Calculated properties

Zn_Al near the a-Al2O3/a-InGaZnO4 interface, 0.9 Å into the amorphous Al2O3 from interface 1, at a site bonded to 4 O by TASK (remark: one site in one model; one charge is only metastable; the glass itself may hold the carrier; includes a wider rearrangement of the stack; involves a charge at which the stack's own anions bond to each other; not converged with the cell's size; the same calculation in HSE06 missed its lab check) → thermodynamic charge-state transition energy (+1/0) measured from the valence band top of amorphous InGaZnO4 -0.15 eV, thermodynamic charge-state transition energy (+1/-1) measured from the valence band top of amorphous InGaZnO4 0.01 eV
near-interface C_O plus H in an a-SiO2/a-InGaZnO4 stack, 2.5 Å into the amorphous InGaZnO4 from interface 2 by TASK (remark: one site in one model; one charge is only metastable; the glass itself may hold the carrier; includes a wider rearrangement of the stack; its depth differs with its charge; the same calculation in HSE06 missed its lab check) → thermodynamic charge-state transition energy (+1/0) measured from the valence band top of amorphous InGaZnO4 3.09 eV, thermodynamic charge-state transition energy (0/-1) measured from the valence band top of amorphous InGaZnO4 -0.58 eV
interstitial O near the interface of amorphous HfO2 on amorphous InGaZnO4, 5.9 Å into the amorphous InGaZnO4 from interface 2, bonded to 1 In + 1 O + 1 Zn at charge 0, bonded to 1 Ga + 1 In + 1 Zn at charge -2 by HSE06 (remark: one site in one model; a metastable level; the glass itself may hold the carrier; its depth differs with its charge; this method missed its lab check) → thermodynamic charge-state transition energy (0/-1) measured from the valence band top of amorphous InGaZnO4 2.38 eV, trap level (0/-1) below EC of a-InGaZnO4 0.25 eV, thermodynamic charge-state transition energy (0/-1) measured from the valence band top of amorphous HfO2 1.82 eV, trap level (0/-1) below EC of a-HfO2 3.73 eV